NiMg$_4$O$_5$ (space group C2/m, monoclinic), spiral magnetic structure, 120° turn angle by HSE => net magnetic moment μ 0.00 μB per atom
InGd$_3$Mg$_2$ (space group Cmmm, orthorhombic) by GGA-PBEsol => net magnetic moment μ 3.74 μB per atom
La2Rh4FeSb3 (space group P-4m2) by HSE => net magnetic moment μ 0.28 μB per atom
L10 PtNi, (100) in-plane biaxial strain of +2.4% by r²SCAN => net magnetic moment μ 0.64 μB per atom; vs experiment: unstrained PtNi (disordered, Fm-3m): saturation moment per atom 0.25 μB (disordered, vibrating sample magnetometer)
MnNaO$_2$ (space group P2/c, monoclinic), under uniaxial strain of -1.5% in the [001] direction by HSE => net magnetic moment μ 0.00 μB per atom
LaCrC2 (space group Amm2), at 8 GPa by GGA-PBEsol => net magnetic moment μ 0.28 μB per atom
MoPbF$_6$ (space group R-3m, rhombohedral) by OFR2 => net magnetic moment μ 0.25 μB per atom
GaCuU (space group P6$_3$/mmc, hexagonal) by TM => net magnetic moment μ 0.89 μB per atom
Ir8Fe (space group I4/mmm) by r²SCAN => net magnetic moment μ 0.22 μB per atom
MoNi4 (space group R-3m) by GGA-PBEsol => net magnetic moment μ 0.34 μB per atom
WFeO$_4$ (space group P-1, triclinic), same cell size and shape as CuWO$_4$ by HSE => net magnetic moment μ 0.67 μB per atom
HfFeLaBaO$_6$ (space group I-4, tetragonal) by r²SCAN (remark: not the ground state) => net magnetic moment μ 0.50 μB per atom
BaCoSe2O8 (space group R-3), spins 120° spiral by r²SCAN => net magnetic moment μ 0.00 μB per atom
CoO (space group P4$_2$/mmc, tetragonal) by MS0 (remark: doubtful) => net magnetic moment μ 0.50 μB per atom
FeCo3 (space group P4/mmm) by GGA-PBEsol (remark: not the ground state) => net magnetic moment μ 0.93 μB per atom
PbMn$_4$Sr$_2$Si$_3$ (space group Amm2, orthorhombic), same cell size and shape as Sr$_2$Mn$_4$Si$_3$Ge by BEEF-vdW => net magnetic moment μ 0.76 μB per atom
Co$_2$MnTa (space group P4/mmm, tetragonal), spiral magnetic structure, 120° turn angle by BLYP => net magnetic moment μ 0.00 μB per atom
PtCo$_2$Fe$_3$ (space group P-3m1, trigonal) by revTPSS => net magnetic moment μ 2.17 μB per atom
MnAu2Ga (space group Pmmm) by PBEsol+SOC => net magnetic moment μ 0.00 μB per atom
Cu$_3$SnO$_4$ (space group Pc, monoclinic) by BEEF-vdW => net magnetic moment μ 0.13 μB per atom
CoCd$_6$ (space group R-3, rhombohedral) by HSE12s => net magnetic moment μ 0.30 μB per atom
Cr$_2$BaO$_5$ (space group Pmmn, orthorhombic) by LDA => net magnetic moment μ 0.00 μB per atom
Cr$_5$InS$_8$ (space group C2/m, monoclinic) by HSE => net magnetic moment μ 1.07 μB per atom
Ag2CoSiTe4 (space group I-42m), +2.4% biaxial strain in the (001) plane, other dimensions held by HSE => net magnetic moment μ 0.38 μB per atom
Zn$_2$MnSrBaAs$_2$O$_2$ (space group I4mm, tetragonal) by WC => net magnetic moment μ 0.54 μB per atom
Ca2NdRuO6 (space group Fm-3m), on the lattice of Ba2NdRuO6 by r²SCAN (remark: doubtful: the run may have ended in a false, metastable or unconverged electronic or spin state) => net magnetic moment μ 0.31 μB per atom
AlCuF$_6$ (space group P-3, trigonal), (0001) in-plane biaxial strain of -2.4% by SCAN+rVV10 => net magnetic moment μ 0.16 μB per atom
Ni$_2$CoFe (space group Imm2, orthorhombic) by GGA-PBEsol => net magnetic moment μ 1.35 μB per atom
Fe$_2$RuSr$_3$O$_9$ (space group P-3m1, trigonal), (11-20) in-plane biaxial strain of -0.5% by HSE => net magnetic moment μ 0.80 μB per atom
Ni$_2$PtCo$_3$FeMn (space group P2/m, monoclinic), (001) in-plane biaxial strain of +3.6% by TM => net magnetic moment μ 1.59 μB per atom
AlCoPt (space group C2/m, monoclinic) by TM => net magnetic moment μ 0.37 μB per atom
NiCo$_2$Fe (space group P4/mmm, tetragonal), same cell size and shape as WCo$_2$Ni by MS1 => net magnetic moment μ 1.80 μB per atom